First-principles data

## non-crystalline InGaZnO4, O atom (bonded to 3 Ga; 3.04 Å from the defect) at an O vacancy (charge 0; the missing O was bonded to 1 In, 1 Ga and 1 Zn; nearest metals In at 1.6 Å, Ga at 1.7 Å, Zn at 2.2 Å, Zn at 3.0 Å and Ga at 3.6 Å)
LAK on r2SCAN geometries results
remark: such values missed their lab check; a learned potential made the glass
quadrupole coupling C_Q of ¹⁷O: 5.88 MHz